First-principles data

With PBEsol, we obtain for orthorhombic CuAgSn₈ [C222, #21] a lowest optical phonon at the zone centre (negative if imaginary) of 28.22 cm⁻¹.
With PBEsol, we obtain for La2GaSn2Ge [P-6m2] a lowest optical phonon at the zone centre (negative if imaginary) of -58.31 cm⁻¹.
Calculations on rhombohedral ordered Cd₀.₂Hg₀.₄Zn₀.₄Te [R3m, #160] (in the MgHg₂Zn₂Te₅ lattice) with PET-MAD-S 1.6 (machine-learned potential) yield a lowest optical phonon at the zone centre (negative if imaginary) of 19.01 cm⁻¹.
Calculations on TiWAu [P-3m1] with PBEsol yield a lowest optical phonon at the zone centre (negative if imaginary) of 84.58 cm⁻¹, a resistivity from phonons at 300 K (in the basal plane) of 60.62 μΩ cm, a resistivity from phonons at 300 K (along c) of 36.61 μΩ cm, an electron-phonon coupling constant λ of 0.558 and an electrons' mean free path at 300 K of 2.903 nm.
Calculations on tetragonal LaNaOTe [P4/nmm, #129] with r2SCAN+D3(BJ)-ATM yield a lowest optical phonon at the zone centre (negative if imaginary) of 59.86 cm⁻¹, a mean electronic relative permittivity of 5.483, a long-wavelength refractive index (mean over directions) of 2.341 and a birefringence (extraordinary less ordinary index) of -0.101.
Calculations on LaFeCo2 [R-3m] with SevenNet-0 (machine-learned potential) yield a lowest optical phonon at the zone centre (negative if imaginary) of 41.12 cm⁻¹.
Calculations on CH5NO2 [Pc] (at 2 GPa) with PET-MAD-S 1.6+D3(BJ) (machine-learned potential) yield a lowest optical phonon at the zone centre (negative if imaginary) of 51.65 cm⁻¹.
With HSE06, we obtain for tetragonal Zr₄PdHg [P4/mmm, #123] a lowest optical phonon at the zone centre (negative if imaginary) of 71.05 cm⁻¹.
Calculations on chalcopyrite ZnSnP₂ (under uniaxial strain of -0.8% in the [001] direction) with r2SCAN yield a lowest optical phonon at the zone centre (negative if imaginary) of 86.00 cm⁻¹.
Calculations on orthorhombic Cs₃Au₂Br [Immm, #71] with MACE-MPA-0+D3(BJ) (machine-learned potential) yield a lowest optical phonon at the zone centre (negative if imaginary) of 21.00 cm⁻¹.
With PBEsol, we obtain for Al3P2Sb [Cm] (on the lattice of Ga3P2Sb) a lowest optical phonon at the zone centre (negative if imaginary) of 49.12 cm⁻¹.
Calculations on orthorhombic GdScO₃ [Pnma, #62] (under uniaxial strain of +3% in the [100] direction) with rigid-ion Morse (force field) yield a lowest optical phonon at the zone centre (negative if imaginary) of 63.18 cm⁻¹.